Calculated properties

MnPd$_{2}$ (Immm), double counting: fixed, bands: r2scan, kelvin: 600; r2SCAN+DMFT at 600 K with a fixed double counting; sensitivity of the electrical resistivity to a factor-of-ten decrease in the assumed scattering rate 30 %; S²σ (paramagnetic, DMFT, T = 600 K) 16.1 μW/(cm K²); κ$_{e}$(600 K) from paramagnetic DMFT 19.7 W/mK
La$_{3}$Au$_{3}$Sb$_{4}$ (I-43d), temperature: 300, bands: hse06, carriers: electrons, doping: 19; r2SCAN's bands fitted to HSE06's (with spin-orbit coupling); input bandgap (HSE06+SOC) 0.77 eV
TiMoC2 (P63/mmc); r²SCAN; theoretical density 6.87 g/cm3; energy relative to competing phases 10 meV atom⁻¹; atomisation energy per atom 7.00 eV atom⁻¹; density of states at the Fermi level 0.18 per eV per atom
Cs$_{5}$NiO$_{4}$ (P2$_{1}$/c), temperature: 300; Boltzmann equation in r2SCAN+U (remark: without scattering by spins); mean phonon thermal conductivity κ$_{ph}$ at room temperature calculated using r2SCAN with a Hubbard U correction 0.32 W/mK; r2SCAN+U BTE phonon thermal conductivity κ$_{ph}$ in the direction of poorest heat conduction at room temperature 0.27 W/mK; κ$_{lat}$ anisotropy ratio (max/min) at room temperature from BTE calculations using r2SCAN with a Hubbard U correction 1.44